Computed values

Be8Ge8BiAs3P12 (C2), light: sun, lifetime: 1, gap: HSE06, bands: semilocal by a photovoltaic cell's simulation (drift-diffusion, with HSE06's gap and AMSET on r2SCAN's bands) => cell efficiency in sunlight 5.5 %, open-circuit voltage in sunlight 0.34 V, short-circuit current per watt in sunlight 258 mA/W, fill factor in sunlight 63 %
Al2GaTe3 (C2/m, monoclinic), light: sun, lifetime: 1, gap: HSE06, bands: semilocal by a photovoltaic cell's simulation (drift-diffusion, with HSE06's gap and AMSET on r2SCAN's bands) => cell efficiency in sunlight 9.3 %, open-circuit voltage in sunlight 1.30 V, short-circuit current per watt in sunlight 87 mA/W, fill factor in sunlight 82 %
In2Te5 (C2/m), light: sun, lifetime: 1, gap: HSE06, bands: semilocal by a photovoltaic cell's simulation (drift-diffusion, with HSE06's gap and AMSET on r2SCAN's bands) => cell efficiency in sunlight 8.5 %, open-circuit voltage in sunlight 0.46 V, short-circuit current per watt in sunlight 263 mA/W, fill factor in sunlight 69 %